Computed values

- ordered Sn₀.₅Si₀.₅O₂ (P2₁/c): DFT (r2SCAN) electron effective mass 0.28 electron masses
- anti-K2NiF4-type Ca₄Sb₂O: DFT (PBEsol) electron effective mass 0.20 electron masses
- Hg4Zn4S5Se3 (Cm): DFT (PBEsol) (remark: doubtful: the gap is so narrow that the bands may be inverted) electron effective mass 0.04 electron masses
- La2YTaO7 (Cmmm): DFT (PBE) (remark: doubtful) electron effective mass 0.74 electron masses
- wurtzite magnesium telluride, +1.5% equibiaxial strain in (101̄0): r2SCAN+SOC electron effective mass 0.19 electron masses
- In₂AgLiSe₄ (I4̄): DFT (PBEsol) electron effective mass 0.11 electron masses
- Zn2AsBr (P2), +1.6% biaxial strain in the (001) plane, other dimensions held: PBE+D3(BJ) electron effective mass 0.09 electron masses
- PbZrSr₂O₆ (Fm3̄m): DFT (PBEsol) electron effective mass 0.38 electron masses
- CsCaIBr2 (P4/mmm): DFT (r2SCAN) electron effective mass 0.65 electron masses
- ZrFe₂BaO₆ (R3): DFT (PBEsol) (remark: doubtful) electron effective mass 5.71 electron masses
- Al₃BN₄ (P4̄3m), +3.6% equibiaxial strain in (001): DFT (PBEsol) electron effective mass 0.51 electron masses
- YAH (yttrium monoaluminate), -0.8% uniaxial deformation along [11̄00]: DFT (PBEsol) electron effective mass 0.40 electron masses
- GeBiSbTe4, sheet: DFT (PBEsol) electron effective mass 0.09 electron masses
- Mn₂Ca₃O₇ (Cmcm): DFT (r2SCAN) electron effective mass 0.62 electron masses
- gallium monotelluride, two-dimensional crystal, +1% in-plane biaxial strain: DFT-LDA electron effective mass 0.27 electron masses
- lithium chloride (Fm3̄m), pressure: 3 GPa: r2SCAN+D3(BJ) electron effective mass 0.42 electron masses
- PbAg₂AsI (P3m1): DFT (PBEsol) electron effective mass 0.11 electron masses
- ordered Ba₀.₅Sr₀.₅TiO₃ (P4/mmm), +3% equibiaxial strain in (001): DFT (r2SCAN) electron effective mass 0.65 electron masses
- Li₂PNbS₆ (R3), -1% uniaxial deformation along [11̄00]: PBE+D3(BJ) electron effective mass 1.36 electron masses
- ordered In₀.₂₅Ga₀.₇₅N (Pm), -2% uniaxial deformation along [010]: DFT-LDA electron effective mass 0.10 electron masses
- Hf₂ScNaO₆ (I4̄2m): DFT (PBE) (remark: doubtful) electron effective mass 4.45 electron masses
- Al3GaSb2As2 (Cmm2), +2.4% biaxial strain in the (001) plane: SCAN electron effective mass 0.13 electron masses
- TaScSr₂O₆ (P4/mmm): r2SCAN+rVV10 (remark: doubtful) electron effective mass 0.46 electron masses
- TaPb₂ScO₆ (Pmm2), Pmm2 site ordering, fraction of unlike pairs = 67%: DFT (PBEsol) electron effective mass 0.32 electron masses
- NaHZr₂O₅ (Cm): r2SCAN+D3(BJ) electron effective mass 1.27 electron masses
- β-tridymite silicon(IV) oxide (P6₃/mmc), -2% equibiaxial strain in (112̄0): PBE+D3(BJ) electron effective mass 1.16 electron masses; vs experiment: SiO2 (amorphous): electron mass = 0.5 m_e (film, tunnelling effective mass, thermally grown thin oxide, Fowler-Nordheim tunnelling)
- ordered Cd₀.₅Zn₀.₅Te (P3m1), +1.5% equibiaxial strain in (0001): PBE+D3(BJ) electron effective mass 0.08 electron masses
- YGa4N5 (R-3m): DFT (PBE) electron effective mass 0.23 electron masses
- CdHgBe3Se5 (Imm2), -2.4% uniaxial strain along [100]: DFT (PBE) electron effective mass 0.14 electron masses
- LiZn5O3F5 (R3m): vdW-DF2 electron effective mass 0.32 electron masses
- ordered Mg₀.₅Zn₀.₅O (Cm): DFT (r2SCAN) electron effective mass 0.31 electron masses
- HfGeSi₂O₈ (P3m1): revTPSS electron effective mass 0.67 electron masses